baddeleyite-type HfO2, Pd_Hf, μ_tot(q = -3) = 1 μB, μ_tot(q = -4) = 0 μB by HSE06 (remark: it has rearranged away from the named sites; a lower electronic state was found; one vibration describes it poorly; the host also self-traps holes; such barriers missed their lab check, and real ones can be far lower) → Marcus capture barrier (hole capture at charge -4) 1.08 eV
diamond cubic Si (space group Fd-3m), interstitial Co, net spin 2 μB at charge +1 and 1 μB at charge 0 by r2SCAN (remark: the spin is unsure; such barriers missed their lab check, and real ones can be far lower) → Marcus capture barrier (electron capture at charge +1) 0.23 eV, classical capture barrier from the configuration-coordinate curves (hole capture at charge 0) 1.91 eV, Marcus capture barrier (hole capture at charge 0) 1.73 eV